formula  symmetry  theory  remark  formation energy [eV/atom]
AlGa4N5  I-4m2  r2SCAN meta-GGA  -  -0.84
Ga6Ca  P4/mmm  GGA-PBEsol  -  -0.27
Hg4SeTe3  P-4m2  DFT-LDA  -  -0.15
Ni2BaAs2  P-3m1  TM  -  -0.53
PtPd5Fe2  I4/mmm  SevenNet-l3i5 (machine-learned potential)  -  -0.15
Cd3MgO4  Cmmm  GGA-PBEsol  -  -1.44
SnMgCuAgTe4  I-4  GGA-PBEsol  -  -0.26
Ru2O5  C2/m  HSE06 hybrid DFT  -  -0.64
ZnCuPtW  F-43m  PET-OMAD-S (machine-learned potential)  -  0.13
Au4Se4IBr3  P1  MS2  doubtful: it includes the strain energy of another functional's geometry  -0.08
InSeS2  P1  PET-OMat-S+D3(BJ) (machine-learned potential)  -  -0.33
TiNi6P4  P-6m2  r2SCAN meta-GGA  -  -0.62